First-principles data

crystal  functional  work of separation [J/m^2]  shortest film–substrate distance [Å]  interface dipole [eV]
cubic TiPtGe(100)/triclinic Nb$_2$Se$_9$(001) interface  r2SCAN+rVV10  2.19  2.39  -0.784